{"formula": "alpha-Al2O3", "sg": "R-3c", "case": "C on Al's site, net spin 2 μB at charge +3 and 1 μB at charge +2", "xc": "HSE", "remark": "such energies were too low in their lab check", "vertical emission energy if radiative (electron capture at charge +3) [eV]": 6.57, "vertical photoionization energy (hole release from charge +3) [eV]": 1.55}
{"formula": "zincblende GaP", "sg": "F4̄3m", "case": "point defect Re_{Ga}, net magnetization 1 μB (q = +1), 0 μB (q = 0)", "xc": "HSE", "remark": "such energies were too low in their lab check", "vertical emission energy if radiative (electron capture at charge +1) [eV]": 1.78, "vertical photoionization energy (electron release from charge 0) [eV]": 1.96, "vertical emission energy if radiative (hole capture at charge 0) [eV]": 0.30, "vertical photoionization energy (hole release from charge +1) [eV]": 0.48}
{"formula": "monoclinic ZrO2", "sg": "P21/c", "case": "F on O's site, on the O site with 3 Zr neighbours at a mean 2.09 Å, net spin 0 μB at charge +1 and 1 μB at charge 0", "xc": "DD-r2SCAN", "remark": "the host also self-traps holes; such values missed their lab check", "vertical emission energy if radiative (hole capture at charge 0) [eV]": 4.60}
{"formula": "beta-Ga₂O₃", "case": "Hᵢ-N_{O} complex, O site type: 3 × Ga at mean 1.87 Å, spin polarization 1 μB at q = +1 and 0 μB at q = 0, metastable minimum used for q = +1", "xc": "DD-r2SCAN", "remark": "one charge is never the lowest (negative U); such values missed their lab check", "vertical emission energy if radiative (electron capture at charge +1) [eV]": 2.48}
{"formula": "baddeleyite-type HfO₂", "case": "Ta_{Hf}-Ba_{Hf} complex, net magnetization 1 μB (q = -2), 2 μB (q = -3)", "xc": "DD-r2SCAN", "remark": "the spin is unsure; the pair isn't bound at some charges; the host also self-traps holes; such values missed their lab check", "vertical emission energy if radiative (hole capture at charge -3) [eV]": 5.19}
{"formula": "zincblende InP", "sg": "F4̄3m", "case": "point defect Rh_{In}, net magnetization 2 μB (q = 0), 3 μB (q = -1)", "xc": "HSE", "remark": "the spin is unsure; such energies were too low in their lab check", "vertical emission energy if radiative (electron capture at charge 0) [eV]": 0.36, "vertical photoionization energy (electron release from charge -1) [eV]": 0.75, "vertical emission energy if radiative (hole capture at charge -1) [eV]": 0.60, "vertical photoionization energy (hole release from charge 0) [eV]": 0.98}
{"formula": "zinc-blende GaAs", "sg": "F-43m", "case": "Ga on As's site, net spin 1 μB at charge -1 and 0 μB at charge -2", "xc": "r²SCAN", "remark": "such energies were too low in their lab check", "vertical emission energy if radiative (electron capture at charge -1) [eV]": 0.21, "vertical photoionization energy (electron release from charge -2) [eV]": 0.54, "vertical emission energy if radiative (hole capture at charge -2) [eV]": 0.42, "vertical photoionization energy (hole release from charge -1) [eV]": 0.75}
{"formula": "rutile GeO₂", "case": "point defect Rh_{Ge}, net magnetization 1 μB (q = 0), 0 μB (q = -1)", "xc": "DD-r2SCAN", "remark": "such values missed their lab check", "vertical emission energy if radiative (electron capture at charge 0) [eV]": 1.81, "vertical photoionization energy (electron release from charge -1) [eV]": 3.35, "vertical emission energy if radiative (hole capture at charge -1) [eV]": 1.65, "vertical photoionization energy (hole release from charge 0) [eV]": 3.19}
{"formula": "rhombohedral perovskite LaAlO₃", "case": "point defect Vac_{O}, net magnetization 1 μB (q = +1), 0 μB (q = 0)", "xc": "DD-r2SCAN", "remark": "such values missed their lab check", "vertical emission energy if radiative (electron capture at charge +1) [eV]": 0.73, "vertical photoionization energy (electron release from charge 0) [eV]": 2.85, "vertical emission energy if radiative (hole capture at charge 0) [eV]": 3.40, "vertical photoionization energy (hole release from charge +1) [eV]": 5.51}
{"formula": "beta-Si3N4", "sg": "P63/m", "case": "interstitial Ta, net spin 2 μB at charge +1 and 1 μB at charge 0", "xc": "HSE", "remark": "such energies were too low in their lab check", "vertical emission energy if radiative (electron capture at charge +1) [eV]": 1.45, "vertical photoionization energy (electron release from charge 0) [eV]": 2.69, "vertical emission energy if radiative (hole capture at charge 0) [eV]": 3.08, "vertical photoionization energy (hole release from charge +1) [eV]": 4.32}
{"formula": "wurtzite ZnO", "sg": "P6₃mc", "case": "point defect Te_{O}, μ_tot(q = +4) = 0 μB, μ_tot(q = +3) = 1 μB, q = +3 in a metastable atomic configuration", "xc": "HSE", "remark": "the same atoms are lower as another defect; a lower electronic state was found; one charge is never the lowest (negative U); an unsure charge correction; such energies were too low in their lab check", "vertical emission energy if radiative (electron capture at charge +4) [eV]": 0.82, "vertical photoionization energy (hole release from charge +4) [eV]": 1.72}
{"formula": "ordered Hf₀.₅Zr₀.₅O₂", "sg": "Pc", "case": "point defect N_{O}, on the O sublattice with 2 Hf and 2 Zr neighbours, average bond length 2.19 Å, total magnetization 1 μB for q = +4 and 0 μB for q = +3", "xc": "HISS", "remark": "it has rearranged away from the named sites; one charge is never the lowest (negative U); the host also self-traps holes; such values missed their lab check", "vertical emission energy if radiative (hole capture at charge +3) [eV]": 0.12, "vertical photoionization energy (hole release from charge +4) [eV]": 3.26}